{"formula": "ScInNb2S4Se4", "sg": "Cm", "case": "2D form, 1 layer thick", "xc": "PBE+D3(BJ)", "computed band-gap energy [eV]": 0.00}
{"formula": "Tl4Se3S", "sg": "Fmm2", "xc": "GGA-PBEsol", "maximum phonon frequency at Γ (simulation cell) [cm^-1]": 254.7, "excess enthalpy over a mechanical mixture of I4/mcm TlSe and I4/mcm TlS [meV per atom]": 2.865}
{"formula": "HZO (HfZrO4)", "sg": "P2_1/m", "xc": "GGA-PBE", "lattice parameter along the a axis [angstrom]": 6.376, "b-axis length [angstrom]": 3.606, "length of lattice vector c [angstrom]": 6.380, "density ρ [g/cc]": 8.103, "average nearest-neighbor distance [angstrom]": 2.066, "conventional unit-cell parameter β [degrees]": 111.2}
{"formula": "CaZrIn3Sn3", "sg": "P4mm", "case": "Sn_i^{×} defect, 32-atom supercell", "xc": "GGA-PBEsol", "N(E) within ~0.4 eV of E_F [states/eV per atom]": 0.519}
{"formula": "Ge5Si3", "sg": "Pmm2", "case": "As_Ge defect (next to 4 Ge), 1/20 substitution", "xc": "GGA-PBEsol", "substitutional energy [eV]": 0.59}
{"formula": "wurtzite magnesium telluride", "case": "(11-20) surface plane, 6.8-Å-thick slab", "xc": "MACE-MPA-0+D3(BJ) (machine-learned potential)", "E_surf [J/m²]": 0.46}
{"formula": "CuPt-ordered GaAlAs2", "case": "(11-20) surface plane, 8.1-Å-thick slab", "xc": "HSE06@PBE", "ionisation energy [eV]": 5.52}
{"formula": "B19 TiPt", "sg": "Pmma", "case": "(100) surface, 11.6 Å film", "xc": "WC", "remark": "doubtful: it includes the strain energy of another functional's geometry", "E_surf [J/m²]": 2.08}